First-principles data

When the (110) surface of C (Fd-3m) (13.8 Å film, hydrogen-capped) is calculated with DFT-PBEsol, the E_vac − E_CBM is 0.96 eV.
We ran DFT-PBE on a SnO2(0001) slab (P3221, #154) (slab thickness = 8.5 Å) and found that its IP is 7.52 eV. When SnO2 (P42/mnm) is measured, the ionisation energy is 8.6 eV.
When a neutral C vacancy (next to 6 Hf) in Hf3TiC4 (R-3m) (32-atom cell) is calculated with DFT (LDA), the mean radial shift ⟨Δr⟩ of the defect's first neighbours (negative if inward) is 0.064 Å and the greatest distance moved by any host atom is 0.068 Å.
We ran DFT-PBE on a SnEuN2(11-20) slab (P3m1, #156) (slab thickness = 3.8 Å) and found that its work function φ is 3.02 eV.
When a substitutional aluminum impurity at the zinc site (Al(Zn)) (site 2 of 4) in Zn2MgO3 (Cm, #8) (sublattice concentration 1/12) is calculated with PBE+D3(BJ) (remark: doubtful: it includes the strain energy of another functional's geometry), the ΔE_sub is -2.83 eV.
When the (11-20) surface of InGaAs2 (P3m1) (8.3 Å film) is calculated with DFT-PBE, the IP is 5.11 eV.
We ran DFT-PBEsol on Cd substituting for Ga (next to 1 Ga and 3 Te) in a sheet of Ga2TeSe (5.56% Cd) (remark: doubtful) and found that its work function φ is 5.46 eV.
When CaMgGe (F-43m) is calculated with DFT-r2SCAN (remark: without LO-TO splitting), the maximum zone-center phonon frequency (no LO-TO splitting) is 228 1/cm.
When Sc2Ge2S5 (P-3m1, #164) is calculated with rVV10, the polycrystalline shear modulus in the Voigt-Reuss-Hill approximation is 24.13 GPa, the Young's modulus E in the Hill approximation is 61.69 GPa, the elastic constant C11 is 110.1 GPa, the elastic constant C12 is 32.58 GPa, the elastic constant C13 is 21.93 GPa and the elastic constant C33 is 63.12 GPa.
We ran DFT-PBE on the (001) surface of CoPdGeSi (P21) (9.4 Å film) and found that its work function φ is 4.56 eV.
When a MoTi4N5(100) slab (C2/m, #12) (slab thickness = 8.6 Å) is calculated with DFT-PBEsol, the electronic density of states near the Fermi level (within about 0.2 eV) is 0.474 states/eV per atom.
We ran AM05 on ZrTi2VSi4 (Pmmm) and found that its theoretical energy gap is 0.00 eV.
We ran DFT-PBE on SnRb2Br5Cl (I4mm, #107) (remark: doubtful) and found that its mh* (harmonic average over directions) is 1.289 m_e.
When a PdSb2(001) slab (Pa-3, #205) (slab thickness = 9.7 Å) is calculated with PET-MAD-S 1.6 (machine-learned potential) (remark: doubtful: the cells may differ in a second way, such as a distortion that only some of them made, so their differences needn't come from the stated change), the surface energy is 0.58 J m-2.
We ran DFT (LDA) on a neutral Sn vacancy (site 3 of 3) in SiSn (Imm2) (30-atom cell, Sn-rich) and found that its energy of formation is 0.95 eV.
We ran DFT-PBEsol on an α-quartz SiO2(0001) slab (P3221, #154) (slab thickness = 9.1 Å) and found that its theoretical energy gap is 3.67 eV. Experimentally, bulk SiO2 (α-quartz, P3121) has a band gap of 8.9 eV.
When a substitutional sulfur impurity at the phosphorus site (S(P)) in zinc-blende BP (sublattice concentration 1/27) is calculated with DFT-PBE, the theoretical widest DOS gap near the Fermi level EF is 1.156 eV and the theoretical energy of the lowest unoccupied state relative to the highest occupied state is 0.000 eV. Experimentally, undoped BP (F-43m) has a band gap of 2.1 eV.
We ran SevenNet-l3i5 (machine-learned potential) on a neutral vacant tungsten site (Va(W)) (site 3 of 3) in WHfN2 (P3, #143) (36-atom cell, chemical potentials of the pure elements) and found that its energy of formation is 0.51 eV.
We ran DFT-PBE on a substitutional silver impurity at the sodium site (Ag(Na)) in ordered Na0.5Li0.5Pt2 (F-43m, #216) (sublattice concentration 1/4) and found that its electronic density of states near the Fermi level (within about 0.4 eV) is 0.425 states/eV per atom.
When GeSb2S2Te2 (R3m) is calculated with DFT-HSE06, the theoretical widest DOS gap near the Fermi level EF is 0.974 eV and the theoretical energy of the lowest unoccupied state relative to the highest occupied state is 0.974 eV.
We ran r²SCAN+rVV10 on a two-dimensional structure of GeCrTe3 (R-3, #148) (1-layer) and found that its net magnetic moment μ is 0.60 μB/atom.
We ran optB86b-vdW on Al6NiRh3Ru2 (Pmmm, #47) and found that its theoretical energy gap is 0.00 eV.
When a Cd2BeMg2Te5(11-20) slab (R3m, #160) (slab thickness = 9.0 Å) is calculated with r²SCAN+rVV10, the E_vac − E_CBM is 3.47 eV.
We ran DFT-PBE on a neutral lead interstitial (Pb(i)) in Pb2K (Fd-3m, #227) (K-rich environment, 24 atoms per supercell) and found that its energy of formation is 1.75 eV.
When a Ga2La(11-20) slab (P6/mmm, #191) (slab thickness = 10.7 Å) is calculated with DFT-PBE (remark: doubtful: it includes the strain energy of another functional's geometry), the surface energy is 1.16 J m-2.
We ran DFT-PBEsol on Sn2SbBr (P-6m2, #187) and found that its E_f is -0.28 eV atom⁻¹.
When a neutral Li interstitial in chalcopyrite ZnSiAs2 (I-42d) (32-atom cell, from the pure elements) is calculated with SevenNet-0 (machine-learned potential), the energy of formation is -0.73 eV.
When a substitutional molybdenum impurity at the iron site (Mo(Fe)) in L21 AlFe2Mn (sublattice concentration 1/16) is calculated with PET-OMat-S (machine-learned potential) (remark: not the ground state), the ΔE_sub is 0.87 eV.
We ran DFT-r2SCAN on a substitutional tin impurity at the hafnium site (Sn(Hf)) in epsilon-HfH2 (sublattice concentration 1/16) and found that its lattice parameter along the a axis is 3.464 Å, its cell parameter along the c axis is 4.398 Å, its average nearest-neighbor distance at the 8-coordinate dopant site is 2.390 Å and its ΔV/V (per-atom volumes) is 2.757 %.
We ran DFT-PBE on a NbTaCN(11-20) slab (R3m, #160) (slab thickness = 9.5 Å) and found that its nearest-neighbor distance averaged over all atoms is 2.106 Å, its slab thickness between the outermost nuclei is 7.863 Å and its separation of the closest pair of atoms is 2.042 Å.
When a SnZn2O4(010) slab (Pbam, #55) (slab thickness = 9.7 Å) is calculated with DFT-r2SCAN, the surface energy is 0.62 J m-2.
When α-W is calculated with EAM (force field), the polycrystalline P-wave velocity is 5.193 km/s, the polycrystalline transverse sound velocity is 2.869 km/s and the Debye characteristic temperature from elastic data is 378.9 K. As measured, it has a longitudinal speed of sound of 5174 m/s (bcc, 298 K), a transverse speed of sound of 2887 m/s (293 K) and a Debye temperature of 383 K (A2).